Simulation summary

| Crystal | Space group | System | Theory | Remark | Result |
|---|---|---|---|---|---|
| EuAl12O19 | P6_3mc, No. 186 | - | r²SCAN | - | ρ_calc 4.38 g/cc; energy above the lowest-energy combination of other phases -6 meV atom⁻¹; cohesive energy 6.41 eV/atom |
| NdPt2Si2 | P4/nmm, No. 129 | - | r²SCAN | 4f moments left out | magnetization M 0.0 μB/atom |
| SiB3 | Imma | Pd on B's site | the study of a defect (r2SCAN, against HSE06's band edges) | - | formation energy of the defect with the Fermi level at mid-gap, under growth conditions that favour it 3.83 eV |
| Ca2CdS3 | Fdd2, No. 43 | (1 1 1) surface plane | r²SCAN | perhaps lowered by a distortion | E_surf 0.7 J m-2 |
| BiSbTe3 | P2/m, No. 10 | - | r2SCAN+rVV10 | - | ρ_calc 6.97 g/cc; energy above the lowest-energy combination of other phases 0 meV atom⁻¹; cohesive energy 2.77 eV/atom |
| NiCd2In | P6_3/mmc, No. 194 | - | r2SCAN+rVV10 | - | mean atomic volume 18 Å3/atom |
| ZrPdAl | Amm2, No. 38 | - | GGA-PBEsol | - | heat of formation -0.7 eV/atom |
| La6Rh3Pt | P21/m | - | r²SCAN | - | compression modulus 50 GPa |
| SrSiTeO6 | P312, No. 149 | (2-1-12) surface plane | r2SCAN+rVV10 | - | ionisation energy 6.5 eV |
| Ba2BiSbO6 | C2/m, No. 12 | (1 1 1) surface plane | r2SCAN+rVV10 | - | E_surf 0.9 J m-2 |
| AlV3O9 | C2/c | (100) surface, on: cation, u: V 1.1 | r2SCAN+U with 1.1 eV on V | - | adsorption energy for NH3 bound to a cationic metal or metalloid centre -1.72 eV |
| CaSnGeO5 | P-1 | - | HSE | - | heat of formation -2.1 eV/atom |
| CdBiSb | P1, No. 1 | - | r2SCAN+rVV10 | - | heat of formation 0.1 eV/atom |
| Ti2NbGe2 | P4/mbm, No. 127 | O interstitial | r²SCAN | - | binding energy of a single interstitial O atom 3.27 eV; change in cell volume induced by one extra oxygen atom 6.9 Å^3; change in total magnetization of the cell upon insertion of one O atom 0.00 Bohr magnetons |
| LiMnVO4 | Cmcm, No. 63 | - | r²SCAN | - | ρ_calc 3.77 g/cc; energy above the lowest-energy combination of other phases -2 meV atom⁻¹; cohesive energy 5.42 eV/atom |
| Sc5Rh2Al4 | Pbam, No. 55 | neutral vacancy on the Sc sublattice | r²SCAN | - | net magnetic moment of the vacancy supercell relative to the pristine supercell 0.00 Bohr magnetons |